Q: What does r²SCAN give for Br-site Se (Se_Br) in HfCl2Br2 (P2/c) (substitution level 1/12)?
A: The total magnetic moment per cell is 1 μ_B and the largest on-site spin moment is 0.573 μ_B.

Q: What does HISS give for a nanosheet of Ga2TeS (remark: doubtful)?
A: The EA is 3.5 eV.

Task: estimate the PBEsol+D3 result for a (11-20) slab of Zn2In2O5 (R3m) (slab thickness = 3.4 Å).
Answer: calculated minimum direct band gap 1.154 eV

Q: What does PET-OMAD-S (machine-learned potential) give for Ag3PdZn2Si4 (C2)?
A: The Voigt–Reuss–Hill shear modulus is 26.03 GPa, the Young's modulus E in the Hill approximation is 71.94 GPa, the frequency of the highest optical mode at Γ in the computed cell is 433.6 cm⁻¹, the isotropic Poisson ratio (VRH) is 0.382, the polycrystalline longitudinal elastic wave velocity vl is 4.543 km s⁻¹ and the transverse acoustic velocity vT in polycrystalline form is 1.986 km s⁻¹.

Task: estimate the r²SCAN result for La4Ir3Cu (Pmm2).
Answer: N(E) within ~0.4 eV of EF 0.538 states/eV per atom

Q: What does r²SCAN give for IrNi3Si4 (R3)?
A: The lattice parameter a is 6.425 Å and the unit-cell parameter c is 7.854 Å.

Q: What does PET-OMat-S (machine-learned potential) give for Se-site S (S_Se) in Cu5Se2O (P21/m) (substitution level 1/8)?
A: The ΔE_sub is -0.1 eV.

Task: estimate the PBEsol result for a (10-10) slab of Y3CuAl3Ge2 (P-62m) (slab thickness = 6.0 Å).
Answer: workfunction 3.2 eV

Q: What does PBEsol give for LaIr2Ga2 (P4/nmm)?
A: The volume per atom is 19 Å³ per atom.

Q: What does r²SCAN give for O-site C (C_O) (site 2 of 2) in Nb4O5 (P42/nmc) (substitution level 1/20)?
A: The ΔE_sub is 5.6 eV.

Q: What does HSE06 give for a neutral Ti-on-Ta antisite defect (Ti_Ta) (6-fold site) in Ti3Ta3Si4 (C2) (30-atom simulation cell, with respect to the elemental phases) (remark: doubtful: it includes the strain energy of another functional's geometry)?
A: The E_form is -0.2 eV.

Q: What does HSE06 give for a neutral Hg interstitial in Cd3HgSe4 (Pmc21) (32-atom cell, from the pure elements)?
A: The E_form is 1.6 eV.

Task: estimate the HSE06+D3(BJ) result for neutral interstitial Se (Se_i) in In4Ga4SSe7 (P1) (calculated in a cell of 32 atoms).
Answer: calculated maximum gap around the Fermi energy 1.261 eV and calculated occupied-unoccupied gap 1.261 eV

Task: estimate the PBEsol result for Re substituting for Ti in Ti3Pt (Pm-3n) (1 in 24).
Answer: ΔE_sub -0.2 eV

Q: What does TM give for InGa6AlSb8 (P1)?
A: The calculated maximum gap around the Fermi energy is 0.221 eV and the calculated occupied-unoccupied gap is 0.221 eV.

Q: What does PBEsol give for Y2Cu2Ga (Immm) (remark: without LO-TO splitting)?
A: The ω_max(Γ) is 208 cm⁻¹.

Q: What does HSE06 give for a (10-11) slab of Nb3N2 (R-3c) (slab thickness = 6.5 Å)?
A: The N(E) within ~0.2 eV of EF is 0.407 states/eV per atom.

Q: What does LDA give for CrRu2 (P63/mmc)?
A: The N(E) within ~0.2 eV of EF is 0.755 states/eV per atom.

Task: estimate the r²SCAN result for Ni-site Cu (Cu_Ni) (site 1 of 3) in CoNi7 (P-6m2) (substitution level 1/21).
Answer: ΔE_sub 0.0 eV

Task: estimate the r²SCAN+D3(BJ) result for Ga substituting for Sn (next to 6 S) in ZrSnS2Te2 (P3m1) (1 in 8).
Answer: ΔE_sub 0.0 eV

Q: What does PET-OMat-S (machine-learned potential) give for Mg4SnTe4Se (Cm)?
A: The transverse acoustic velocity vT in polycrystalline form is 1.343 km s⁻¹ and the Debye temperature derived from elastic moduli is 138.4 K.

Q: What does PBEsol give for MoCr3Rh4 (I4/mmm) (remark: not the ground state)?
A: The lattice parameter a is 3.731 Å, the unit-cell parameter c is 14.85 Å, the theoretical density is 10.67 g cm⁻³, the mean nearest-neighbour distance is 2.593 Å and the separation of the closest pair of atoms is 2.577 Å.

Q: What does TASK give for a neutral Ga vacancy (site 2 of 2) in LiAgGa2S4 (I-4) (32-atom cell)?
A: The calculated maximum gap around the Fermi energy is 2.991 eV and the calculated occupied-unoccupied gap is 0.031 eV.

Task: estimate the LDA result for Zr2NbSe6 (C2/m).
Answer: N(E) within ~0.2 eV of EF 0.396 states/eV per atom

Task: estimate the PBEsol result for Ca3Au2AgIn3 (P-62m) (remark: doubtful).
Answer: N(E) within ~0.2 eV of EF 0.536 states/eV per atom

Task: estimate the PBEsol result for a (110)-oriented slab of Hf2Au3 (ca. 7 Å thick, outermost gold exchanged for mercury).
Answer: N(E) within ~0.2 eV of EF 1.133 states/eV per atom

Task: estimate the HSE06 result for P-site Se (Se_P) (site 2 of 2) in InAl3PAs3 (Pm) (substitution level 1/4).
Answer: calculated maximum gap around the Fermi energy 1.783 eV and calculated occupied-unoccupied gap 0.000 eV

Task: estimate the PBEsol result for a neutral Ge monovacancy (V_Ge) in a sheet of germanium monotelluride (GeTe) (Te-rich case, periodic cell with 32 atoms).
Answer: E_form 1.4 eV

Task: estimate the HSE06 result for Au2AgAl (P4/mmm).
Answer: N(E) within ~0.2 eV of EF 0.206 states/eV per atom

Task: estimate the PBEsol result for PtPd8Sn2 (Immm).
Answer: Debye temperature derived from elastic moduli 252.6 K

Q: What does PBEsol give for a neutral Si monovacancy (V_Si) (5-fold site) in Ca2Pt4SnSi3 (P-4m2) (calculated in a cell of 30 atoms)?
A: The N(E) within ~0.4 eV of EF is 0.440 states/eV per atom.

Task: estimate the EAM (force field) result for TiPt2Cu (I4/mmm).
Answer: incompressibility 207 GPa